compound, case, functional, remark, reduction in lattice thermal conductivity at 300 K [%], Δ(1/κ) at 300 K [m K/kW]
zinc-blende carborundum, "interstitial platinum atom, net charge +2 per defect, number density 1 x 10^20/cm^3, scattering by free charge carriers excluded", HSE06 (partly with r2SCAN force constants) + T-matrix and Boltzmann transport, "the same calculation in r2SCAN missed its lab check on dopants that give free carriers; the defect's scattering is probably a little low; may not be converged in the phonon mesh; from a small supercell, whose images affect the defect strongly", 76, 5.9